Calculated properties

Crystal	Symmetry	Method	K_0 [GPa]
V2MoO8	No. 35	r2SCAN+rVV10	74